Computed values

Compound	Symmetry	Case	Theory	Remark	Result
WMo3S4Se4	Cm	+4.5% uniaxial strain along [001]	MACE-MPA-0+D3(BJ) (machine-learned potential)	-	energy difference ΔE with respect to the unstrained lattice 15.62 meV/atom; axial stress under uniaxial loading (tensile positive) 5.758 GPa
PtNiCu$_{3}$	R3m, #160	+2% isotropic strain within the (0001) plane	EAM (force field)	-	energy difference ΔE with respect to the unstrained lattice 7.038 meV/atom; mean in-plane stress (negative in compression) 4.364 GPa
ordered Hg$_{0.5}$Zn$_{0.5}$Te	R3m, #160	+2% isotropic strain within the (0001) plane	PBEsol	-	energy difference ΔE with respect to the unstrained lattice 5.998 meV/atom; mean in-plane stress (negative in compression) 1.555 GPa
ordered Na$_{2}$S$_{0.5}$Se$_{0.5}$	P4/mmm, #123	+1% isotropic strain within the (001) plane	r²SCAN+D3(BJ)	-	energy difference ΔE with respect to the unstrained lattice 0.717 meV/atom; mean in-plane stress (negative in compression) 0.596 GPa
rutile tantalum dioxide	P4$_{2}$/mnm, #136	under +0.75% shear between [001] and [100]	PET-OMat-S (machine-learned potential)	-	energy difference ΔE with respect to the unstrained lattice 0.221 meV/atom; stress in shear 0.711 GPa
MgGaAlO$_{4}$	Imma, #74	+1% isotropic strain within the (001) plane	PET-OMAD-S (machine-learned potential)	-	energy difference ΔE with respect to the unstrained lattice 1.397 meV/atom; mean in-plane stress (negative in compression) 2.200 GPa
SnGe8Si	Cm	-1.5% biaxial strain in the (001) plane	PBEsol	-	energy difference ΔE with respect to the unstrained lattice 4.520 meV/atom; mean in-plane stress (negative in compression) -2.084 GPa
SmSI-type hafnium nitride chloride	-	+1% isotropic strain within the (0001) plane	optB88-vdW	-	energy difference ΔE with respect to the unstrained lattice 2.631 meV/atom; mean in-plane stress (negative in compression) 2.453 GPa
Ti$_{2}$Mo$_{5}$CrN$_{8}$	P3m1, #156	+3% (0001) biaxial strain, out-of-plane dimension fixed	PET-OMat-S (machine-learned potential)	-	energy difference ΔE with respect to the unstrained lattice 34.30 meV/atom; mean in-plane stress (negative in compression) 17.25 GPa
ordered MoS$_{0.5}$Se$_{1.5}$	-	nanosheet, +3% uniaxial strain along the shortest lattice vector	MACE-MPA-0 (machine-learned potential)	-	energy difference ΔE with respect to the unstrained lattice 8.731 meV/atom; uniaxial stress (tension positive) 2.834 N/m
Cs3TiF7	P4/mbm	+1.2% biaxial strain in the (001) plane	PET-MAD-S 1.6 (machine-learned potential)	-	energy difference ΔE with respect to the unstrained lattice 0.604 meV/atom; mean in-plane stress (negative in compression) 0.399 GPa
ordered Cd$_{0.5}$Zn$_{0.5}$Al$_{2}$O$_{4}$	Cm, #8	under +1.12% shear between [010] and [100]	SevenNet-0 (machine-learned potential)	-	energy difference ΔE with respect to the unstrained lattice 0.122 meV/atom; stress in shear 0.340 GPa
YSc$_{4}$InN$_{6}$	Amm2, #38	-2.4% isotropic strain within the (001) plane	PBEsol	-	energy difference ΔE with respect to the unstrained lattice 11.51 meV/atom; mean in-plane stress (negative in compression) -5.462 GPa
ScVSi$_{2}$	Pmn2$_{1}$, #31	+1% isotropic strain within the (001) plane	PBE	-	energy difference ΔE with respect to the unstrained lattice 2.536 meV/atom; mean in-plane stress (negative in compression) 2.625 GPa
ordered Sn$_{0.3125}$Ge$_{0.4375}$Si$_{0.25}$	P3m1, #156	under +3% shear between [1$\bar{1}$00] and [11$\bar{2}$0]	PET-OMAD-S (machine-learned potential)	-	energy difference ΔE with respect to the unstrained lattice 1.846 meV/atom; stress in shear 0.783 GPa
Al$_{3}$P$_{2}$As	P3m1, #156	uniaxial ε_[1$\bar{1}$00] = +1.5%, ε$_{⊥}$ = 0	PET-OMAD-S (machine-learned potential)	-	energy difference ΔE with respect to the unstrained lattice 1.997 meV/atom; axial stress under uniaxial loading (tensile positive) 1.978 GPa
ordered Sn$_{0.5}$Ge$_{0.5}$	R$\bar{3}$m, #166	-1.5% isotropic strain within the (0001) plane	GFN1-xTB (tight binding)	-	energy difference ΔE with respect to the unstrained lattice 4.310 meV/atom; mean in-plane stress (negative in compression) -1.602 GPa
delafossite CuInO2	R-3m	-2% uniaxial strain along [0001]	PBE	-	energy difference ΔE with respect to the unstrained lattice 4.125 meV/atom; axial stress under uniaxial loading (tensile positive) -4.496 GPa
AuNiPdSn	P3m1, #156	-3% isotropic strain within the (11$\bar{2}$0) plane	PBEsol	doubtful	energy difference ΔE with respect to the unstrained lattice 10.71 meV/atom
Sn3GeO8	Pmmm	-1.5% biaxial strain in the (001) plane, other dimensions held	rigid-ion Morse (force field)	-	energy difference ΔE with respect to the unstrained lattice 10.38 meV/atom; mean in-plane stress (negative in compression) -10.14 GPa
zinc-blende indium antimonide	F$\bar{4}$3m, #216	+1% [110] uniaxial strain	PBE	-	energy difference ΔE with respect to the unstrained lattice 0.542 meV/atom; axial stress under uniaxial loading (tensile positive) 0.495 GPa
ordered Ta$_{0.5}$Nb$_{0.5}$AsP	Cm, #8	+3% [001] uniaxial strain	PBEsol	-	energy difference ΔE with respect to the unstrained lattice 10.29 meV/atom; axial stress under uniaxial loading (tensile positive) 6.608 GPa
LiAg3O2	Ibam	+2.25% biaxial strain in the (001) plane, other dimensions held	PET-OMAD-S (machine-learned potential)	-	energy difference ΔE with respect to the unstrained lattice 6.821 meV/atom; mean in-plane stress (negative in compression) 3.370 GPa
SiC$_{7}$	P$\bar{4}$3m, #215	-1% isotropic strain within the (001) plane	Tersoff (force field)	-	energy difference ΔE with respect to the unstrained lattice 3.476 meV/atom; mean in-plane stress (negative in compression) -8.390 GPa
TiBiFe2O6	R3	+2% biaxial strain in the (0001) plane	MACE-MPA-0 (machine-learned potential)	-	energy difference ΔE with respect to the unstrained lattice 6.579 meV/atom; mean in-plane stress (negative in compression) 4.396 GPa
Na$_{3}$Ba$_{3}$BiP$_{2}$	P$\bar{6}$, #174	under +1.8% shear between [0001] and [11$\bar{2}$0]	PET-MAD-S 1.6+D3(BJ) (machine-learned potential)	-	energy difference ΔE with respect to the unstrained lattice 0.848 meV/atom; stress in shear 0.486 GPa
ordered Mg$_{0.5}$Cd$_{0.5}$S$_{0.75}$Se$_{0.25}$	Cmmm, #65	-1% isotropic strain within the (010) plane	PET-OMAD-S (machine-learned potential)	-	energy difference ΔE with respect to the unstrained lattice 1.879 meV/atom; mean in-plane stress (negative in compression) -1.591 GPa
TiSi$_{3}$C$_{4}$	P$\bar{4}$m2, #115	-1.2% [001] uniaxial strain	MACE-MPA-0 (machine-learned potential)	-	energy difference ΔE with respect to the unstrained lattice 0.905 meV/atom; axial stress under uniaxial loading (tensile positive) -2.117 GPa
NbMo$_{3}$C$_{2}$N$_{2}$	Pm, #6	-2.4% (010) biaxial strain, out-of-plane dimension fixed	PET-MAD-S 1.6 (machine-learned potential)	-	energy difference ΔE with respect to the unstrained lattice 30.94 meV/atom; mean in-plane stress (negative in compression) -20.50 GPa
anatase hafnium oxide	-	+1% isotropic strain within the (001) plane	PBEsol	-	energy difference ΔE with respect to the unstrained lattice 2.445 meV/atom; mean in-plane stress (negative in compression) 2.995 GPa
ZrSiC2	P63mc	-2% biaxial strain in the (10-10) plane	PBEsol	-	energy difference ΔE with respect to the unstrained lattice 10.01 meV/atom; mean in-plane stress (negative in compression) -6.069 GPa
ZnBi2O6	P42/mnm	+1% biaxial strain in the (001) plane	PBE	-	energy difference ΔE with respect to the unstrained lattice 1.131 meV/atom; mean in-plane stress (negative in compression) 1.603 GPa